First-principles data

Crystal, Space group, System, Theory, Remark, Result
monoclinic HfO2, P21/c, "C_O center, on O bonded to 4 Hf at 2.20 Å on average, magnetization 1 μB per cell at charge -1 and 0 μB per cell at charge -2", HISS, one charge is never the lowest (negative U); such values missed their lab check, "relaxation energy in charge state -1, from the equilibrium geometry of charge state -2 1.04 eV; Huang–Rhys factor S for relaxation in charge state -1 from the geometry of charge state -2 27; ħΩ (charge -1, -1/-2 configuration coordinate) 31 meV; relaxation energy in charge state -2, from the equilibrium geometry of charge state -1 1.05 eV; Huang–Rhys factor S for relaxation in charge state -2 from the geometry of charge state -1 27; ħΩ (charge -2, -1/-2 configuration coordinate) 33 meV"
wurtzite AlN, -, "Cd_Al center, overall spin moment 1 μB when the defect charge is 0, 0 μB when it is -1", r²SCAN, such values missed their lab check, "relaxation energy in charge state 0, from the equilibrium geometry of charge state -1 0.41 eV; Huang–Rhys factor S for relaxation in charge state 0 from the geometry of charge state -1 7.6; ħΩ (charge 0, 0/-1 configuration coordinate) 36 meV; relaxation energy in charge state -1, from the equilibrium geometry of charge state 0 0.50 eV; Huang–Rhys factor S for relaxation in charge state -1 from the geometry of charge state 0 8.9; ħΩ (charge -1, 0/-1 configuration coordinate) 42 meV"
InGaZnO4, P2/m, "Co on Ga's site, with its cations ordered, net spin 4 μB at charge 0 and 3 μB at charge -1", DD-r2SCAN, such values missed their lab check, "relaxation energy in charge state 0, from the equilibrium geometry of charge state -1 1.12 eV; Huang–Rhys factor S for relaxation in charge state 0 from the geometry of charge state -1 26; ħΩ (charge 0, 0/-1 configuration coordinate) 38 meV; relaxation energy in charge state -1, from the equilibrium geometry of charge state 0 1.12 eV; Huang–Rhys factor S for relaxation in charge state -1 from the geometry of charge state 0 28; ħΩ (charge -1, 0/-1 configuration coordinate) 35 meV"
monoclinic Ga2O3, -, "Cu_Ga center, on Ga bonded to 6 O at 2.00 Å on average, magnetization 2 μB per cell at charge 0 and 1 μB per cell at charge -1", HISS, such values missed their lab check, "relaxation energy in charge state 0, from the equilibrium geometry of charge state -1 1.05 eV; Huang–Rhys factor S for relaxation in charge state 0 from the geometry of charge state -1 20; ħΩ (charge 0, 0/-1 configuration coordinate) 46 meV; relaxation energy in charge state -1, from the equilibrium geometry of charge state 0 1.12 eV; Huang–Rhys factor S for relaxation in charge state -1 from the geometry of charge state 0 23; ħΩ (charge -1, 0/-1 configuration coordinate) 43 meV"
4H-SiC, -, "Be_C center, at the k site of C, total magnetic moment 0 μ_B for q = +4 and 1 μ_B for q = +3", HSE, it has rearranged away from the named sites; an unsure charge correction; such values missed their lab check, "relaxation energy in charge state +4, from the equilibrium geometry of charge state +3 0.57 eV; Huang–Rhys factor S for relaxation in charge state +4 from the geometry of charge state +3 12; ħΩ (charge +4, +4/+3 configuration coordinate) 42 meV; relaxation energy in charge state +3, from the equilibrium geometry of charge state +4 0.50 eV; Huang–Rhys factor S for relaxation in charge state +3 from the geometry of charge state +4 11; ħΩ (charge +3, +4/+3 configuration coordinate) 42 meV"
wurtzite GaN, P63mc, "Na_Ga center, overall spin moment 3 μB when the defect charge is +1, 2 μB when it is 0", DD-r2SCAN, the spin is unsure; such values missed their lab check, "relaxation energy in charge state +1, from the equilibrium geometry of charge state 0 0.49 eV; Huang–Rhys factor S for relaxation in charge state +1 from the geometry of charge state 0 12; ħΩ (charge +1, +1/0 configuration coordinate) 33 meV; relaxation energy in charge state 0, from the equilibrium geometry of charge state +1 0.54 eV; Huang–Rhys factor S for relaxation in charge state 0 from the geometry of charge state +1 13; ħΩ (charge 0, +1/0 configuration coordinate) 36 meV"
diamond cubic Si, -, "(Ga_Si–C_i) defect complex, total spin moment of 0 μB in the +1 charge state and 1 μB in the 0 charge state, with a metastable structure in the 0 charge state", r²SCAN, it has rearranged away from the named sites; such values missed their lab check, "relaxation energy in charge state +1, from the equilibrium geometry of charge state 0 0.43 eV"
α-quartz SiO2, -, "Cd_Si center, overall spin moment 1 μB when the defect charge is +1, 0 μB when it is 0", DD-r2SCAN, it has rearranged away from the named sites; the same atoms are lower as another defect; such values missed their lab check, "relaxation energy in charge state +1, from the equilibrium geometry of charge state 0 1.57 eV; Huang–Rhys factor S for relaxation in charge state +1 from the geometry of charge state 0 58; ħΩ (charge +1, +1/0 configuration coordinate) 22 meV; relaxation energy in charge state 0, from the equilibrium geometry of charge state +1 1.72 eV; Huang–Rhys factor S for relaxation in charge state 0 from the geometry of charge state +1 53; ħΩ (charge 0, +1/0 configuration coordinate) 28 meV"
beta-Si3N4, -, "C_i center, total spin moment of 1 μB in the -3 charge state and 0 μB in the -4 charge state, with a metastable structure in the -3 charge state", HISS, one charge is never the lowest (negative U); the same atoms are lower as another defect; an unsure charge correction; such values missed their lab check, "relaxation energy in charge state -3, from the equilibrium geometry of charge state -4 1.43 eV; Huang–Rhys factor S for relaxation in charge state -3 from the geometry of charge state -4 21; ħΩ (charge -3, -3/-4 configuration coordinate) 63 meV; relaxation energy in charge state -4, from the equilibrium geometry of charge state -3 1.75 eV; Huang–Rhys factor S for relaxation in charge state -4 from the geometry of charge state -3 21; ħΩ (charge -4, -3/-4 configuration coordinate) 79 meV"
monoclinic HfZrO4, Pc, "V_Zr center, total spin moment of 1 μB in the -3 charge state and 0 μB in the -4 charge state, with a metastable structure in the -4 charge state", DD-r2SCAN, one charge is never the lowest (negative U); such values missed their lab check, "relaxation energy in charge state -3, from the equilibrium geometry of charge state -4 1.55 eV; Huang–Rhys factor S for relaxation in charge state -3 from the geometry of charge state -4 43; ħΩ (charge -3, -3/-4 configuration coordinate) 32 meV; relaxation energy in charge state -4, from the equilibrium geometry of charge state -3 1.73 eV; Huang–Rhys factor S for relaxation in charge state -4 from the geometry of charge state -3 45; ħΩ (charge -4, -3/-4 configuration coordinate) 34 meV"
diamond-cubic Ge, -, "(V_Ge–H_i) defect complex, overall spin moment 1 μB when the defect charge is -2, 0 μB when it is -3", HISS, such values missed their lab check, "relaxation energy in charge state -2, from the equilibrium geometry of charge state -3 0.11 eV; Huang–Rhys factor S for relaxation in charge state -2 from the geometry of charge state -3 8.3; ħΩ (charge -2, -2/-3 configuration coordinate) 13 meV; relaxation energy in charge state -3, from the equilibrium geometry of charge state -2 0.17 eV; Huang–Rhys factor S for relaxation in charge state -3 from the geometry of charge state -2 12; ħΩ (charge -3, -2/-3 configuration coordinate) 14 meV"
zinc-blende SiGe, F-43m, "Sb on Si's site next to a vacancy of Ge, an ordered alloy, net spin 0 μB at charge -1 and 1 μB at charge -2", HSE, it has rearranged away from the named sites; the same atoms are lower as another defect; such values missed their lab check, "relaxation energy in charge state -2, from the equilibrium geometry of charge state -1 0.29 eV"